Computed values

| Compound | Space group | System | Functional | Result |
|---|---|---|---|---|
| MgZn3Se4 | P-43m | Cr on Mg's site, an ordered alloy | HSE06 | nearest-neighbor Cr-Se distance (charge state +1) 2.43 Å; off-center displacement of Cr (charge state +1) 0.12 Å; nearest-neighbor Cr-Se distance (charge state 0) 2.51 Å; off-center displacement of Cr (charge state 0) 0.01 Å; nearest-neighbor Cr-Se distance (charge state -1) 2.55 Å; off-center displacement of Cr (charge state -1) 0.01 Å |
| 2H-molybdenum diselenide | P6_3/mmc | Cr in an interstitial position (Cr_i) | DD-RSH-CAM | nearest-neighbor Cr-Se distance (charge state +2) 2.55 Å; nearest-neighbor Cr-Se distance (charge state +1) 2.59 Å; nearest-neighbor Cr-Se distance (charge state 0) 2.59 Å |